Simulation summary

formula  space group  measured  functional  result
Na4Mg3Sb2O10  C2/m  -  r2SCAN  D_calc 4.28 g/cm3; crystal binding energy relative to isolated atoms 4.44 eV per atom
hexagonal TiP (titanium(III) phosphide)  P63/mmc, #194  density 4.08 g/cm³ (crystal or theoretical maximum density)  PBEsol  D_calc 4.37 g/cm3; N(E_F) 0.36 per eV per atom
trigonal silver chromium oxide Ag2CrO2  P-3m1, #164  -  r2SCAN  D_calc 7.64 g/cm3; signed distance to the hull of all other phases (positive above) 8 meV atom⁻¹; crystal binding energy relative to isolated atoms 4.31 eV per atom; N(E_F) 0.34 per eV per atom
trigonal Mg-Hf compound Mg2Hf3  P-3m1, #164  -  r2SCAN  D_calc 8.65 g/cm3; signed distance to the hull of all other phases (positive above) 64 meV atom⁻¹; crystal binding energy relative to isolated atoms 4.48 eV per atom; N(E_F) 0.86 per eV per atom
vacancy-ordered double perovskite cesium hexachlorotellurate(IV)  -  density 3.5 g/cm³  r2SCAN+rVV10  D_calc 3.60 g/cm3; signed distance to the hull of all other phases (positive above) -107 meV atom⁻¹; crystal binding energy relative to isolated atoms 2.94 eV per atom
hexagonal OsB (osmium monoboride)  P63/mmc, #194  -  PBE  D_calc 15.93 g/cm3; signed distance to the hull of all other phases (positive above) 329 meV atom⁻¹; crystal binding energy relative to isolated atoms 7.23 eV per atom; N(E_F) 0.54 per eV per atom
orthorhombic Eu-Ni-In compound EuNiIn2  Cmcm, #63  -  r2SCAN  D_calc 8.27 g/cm3; signed distance to the hull of all other phases (positive above) 30 meV atom⁻¹; crystal binding energy relative to isolated atoms 3.36 eV per atom; N(E_F) 0.71 per eV per atom
orthorhombic sodium magnesium chloride Na2MgCl4  Pbam, #55  -  r2SCAN  D_calc 2.27 g/cm3; signed distance to the hull of all other phases (positive above) 8 meV atom⁻¹; crystal binding energy relative to isolated atoms 3.42 eV per atom
KBaP7  P21/m  -  r2SCAN+rVV10  D_calc 2.57 g/cm3; signed distance to the hull of all other phases (positive above) 32 meV atom⁻¹; crystal binding energy relative to isolated atoms 3.65 eV per atom
orthorhombic yttrium tantalum carbide YTaC2  Pmmn, #59  -  r2SCAN  D_calc 8.26 g/cm3; crystal binding energy relative to isolated atoms 7.33 eV per atom; N(E_F) 0.072 per eV per atom
hR6-calcium disilicide  -  density 2.5 g/cm³ (298 K)  r2SCAN  D_calc 2.44 g/cm3; signed distance to the hull of all other phases (positive above) -16 meV atom⁻¹; crystal binding energy relative to isolated atoms 4.24 eV per atom; N(E_F) 0.15 per eV per atom
orthorhombic Sc-Pt-Zn compound ScPtZn  Pnma, #62  -  r2SCAN  D_calc 9.82 g/cm3; signed distance to the hull of all other phases (positive above) 25 meV atom⁻¹; crystal binding energy relative to isolated atoms 4.72 eV per atom; N(E_F) 0.44 per eV per atom
Li2TiO3  Cmc21  Li2TiO3 (C2/c): density 3.42 g/cm³  r2SCAN  D_calc 2.76 g/cm3; signed distance to the hull of all other phases (positive above) 70 meV atom⁻¹; crystal binding energy relative to isolated atoms 5.53 eV per atom
rhombohedral B2BiPt6  R-3m, #166  -  r2SCAN  D_calc 16.59 g/cm3; signed distance to the hull of all other phases (positive above) 43 meV atom⁻¹; crystal binding energy relative to isolated atoms 5.61 eV per atom; N(E_F) 0.47 per eV per atom
Pd4PtSbP  P4/mmm  -  r2SCAN  D_calc 11.56 g/cm3; signed distance to the hull of all other phases (positive above) 39 meV atom⁻¹; crystal binding energy relative to isolated atoms 4.44 eV per atom; N(E_F) 0.61 per eV per atom
tetragonal gallium telluride Ga5Te8  P-42m, #111  -  r2SCAN  D_calc 5.29 g/cm3; signed distance to the hull of all other phases (positive above) 34 meV atom⁻¹; crystal binding energy relative to isolated atoms 2.84 eV per atom; N(E_F) 0.33 per eV per atom